Calculated properties

SiOₓ (amorphous, x = 1.75, cell formula Si40O70), reaction Si-Si + HBr → Si-Br + H-Si of one molecule with one Si-Si bond, at one 2.3 Å bond picked for a low product, with the attacked Si bonded to 3 O and 1 Si, and the leaving Si to 3 O and 1 Si at angles of 110°, 110° and 111° to the bond, with the molecule beside it, before it reacts; r²SCAN+rVV10 (remark: the glass is a bond-switching model); q_Bader(attacked Si): 2.60 e; leaving Si Bader charge: 2.46 e; net atomic charge of the molecule's Br from Bader analysis: -0.11 e; Bader charge on the transferred H atom: 0.16 e
a-Si:H supercell of composition H12Si108 (hydrogen atomic fraction 10%), reaction Si-Si + H2S → Si-SH + H-Si of one molecule with one Si-Si bond, at one 2.35 Å bond picked for a low transition state, with the attacked Si bonded to 4 Si, and the leaving Si to 4 Si at angles of 99°, 104° and 119° to the bond, at the transition state; r²SCAN+rVV10 (remark: a learned potential made the glass; the highest of 2 saddles); q_Bader(attacked Si): 0.31 e; leaving Si Bader charge: 0.02 e; net atomic charge of the molecule's S from Bader analysis: -0.48 e; Bader charge on the transferred H atom: -0.20 e
amorphous SiOCN network in which 11% of the atoms are hydrogen (simulation cell Si40O40N18C10H14), reaction Si-C + HBr → Si-Br + H-C of one molecule with one Si-C bond, molecule alongside one representative 1.84 Å linkage but not yet reacted, for attack on Si (linked to 1 O, 3 C) with C leaving (linked to 2 H, 2 Si, at 105°/109°/114° to the bond); r²SCAN+rVV10 (remark: the glass is a bond-switching model); q_Bader(attacked Si): 2.88 e; leaving C Bader charge: -1.49 e; net atomic charge of the molecule's Br from Bader analysis: -0.18 e; Bader charge on the transferred H atom: 0.19 e
amorphous Si40C44H60 (SiC:H, [H] = 42 at.%), reaction Si-H + HBr → Si-Br + H2 of one molecule with one Si-H bond, at one 1.48 Å bond picked as typical, with the attacked Si bonded to 1 H, 1 C and 2 Si, and the leaving H to 1 Si, with the molecule beside it, before it reacts; r²SCAN+rVV10 (remark: the glass is a bond-switching model; other bonds change too; the molecule is no longer intact at the start); q_Bader(attacked Si): 1.62 e; leaving H Bader charge: -0.74 e; net atomic charge of the molecule's Br from Bader analysis: -0.71 e; Bader charge on the transferred H atom: -0.63 e
amorphous SiOₓ with x = 1.5 (modelled as Si44O66), reaction Si-O + NH3 → Si-NH2 + H-O of one molecule with one Si-O bond, at one 1.63 Å bond picked as typical, with the attacked Si bonded to 4 O, and the leaving O to 2 Si at an angle of 156° to the bond, with the molecule beside it, before it reacts; r²SCAN+rVV10 (remark: the glass is a bond-switching model); q_Bader(attacked Si): 3.27 e; leaving O Bader charge: -1.64 e; net atomic charge of the molecule's N from Bader analysis: -1.20 e; Bader charge on the transferred H atom: 0.41 e
SiN:H (Si-rich, amorphous, H content 13 at.%, model Si52N56H16), reaction Si-Si + NH3 → Si-NH2 + H-Si of one molecule with one Si-Si bond, at one 2.6 Å bond picked for a low transition state, with the attacked Si bonded to 2 N and 2 Si, and the leaving Si to 1 N and 3 Si at angles of 109°, 112° and 126° to the bond, in the product; r²SCAN+rVV10 (remark: the glass is a bond-switching model); q_Bader(attacked Si): 2.42 e; leaving Si Bader charge: 1.50 e; net atomic charge of the molecule's N from Bader analysis: -1.58 e; Bader charge on the transferred H atom: -0.68 e